First-principles data

* Si DB with three O nearest neighbours near the Si(001)/SiO₂ interface (model #4), 3.3 Å into the amorphous SiO2 from interface 1, total charge +1, reaction: Si-H + H on an anion → bare Si + H2: HISS + transition-state theory with a kT/h prefactor (remark: one path at one site in one model; the same calculation in HSE06 missed its lab check) log10 of the zero-point-energy-corrected forward reaction frequency in Hz (s⁻¹) at 125 °C 0.6, log10 of the zero-point-energy-corrected forward reaction frequency in Hz (s⁻¹) at 400 °C 5.8, zero-point-corrected log10 of the reverse reaction rate in s⁻¹ at 125 °C 9.4, zero-point-corrected log10 of the reverse reaction rate in s⁻¹ at 400 °C 11.1